Computed values

- baddeleyite (ZrO2), complex of C at the O position and Hf at the Zr position, charge +3, spin 1/2, on the O site with 3 Zr at a mean 2.09 Å, about C1 symmetry, nucleus: Zr with 6 O at 2.06 to 2.21 Å and 1 C at 2.33 Å, 2.33 Å from the atom with the most spin: r2SCAN on HSE06 geometries quadrupole coupling eQVzz/h of ⁹¹Zr 37.9 MHz, net spin on the atom (in its Voronoi cell) 0.112 electrons